First-principles data

r2SCAN+rVV10 run on Si(100)(2×1)-F, one F atop each dimer atom, etch step F2(g) → F (on a further Ge and a further Si) + F (on a further Si), with the surface's Ge-Si parted (the first reaction of F2 near the Si-Ge back bond of (*Ge)SiF3; once the site has reacted with 2 F2; Ge in place of three of the site's Si neighbours), 1.18 nm² supercell (remark: this method missed its lab check on barriers; a lower path may exist; another bond may react more easily; the saddle may be that of another motion) finished: activation energy from the adsorbed state = 0.12 eV, transition state energy with respect to the separated reactants = -0.05 eV, E_b,rev = 5.95 eV, effective activation energy E_a,eff (largest uphill climb from any state to a later one) = 0.12 eV
RPBE//r2SCAN+rVV10 run on otherwise H-covered Si(001)-2×1 with rebonded SB steps, reaction SiH4(g) → SiH3* + H* (dissociative adsorption) at two neighbouring rebonded atoms at a step's foot (bare Ge and bare Ge), 4.73 nm² cell (remark: r2SCAN+rVV10 missed its lab check on barriers) finished: activation energy from the adsorbed state = 0.07 eV, E_TS relative to separated reactants = 0.09 eV, energy barrier of the reverse step = 1.56 eV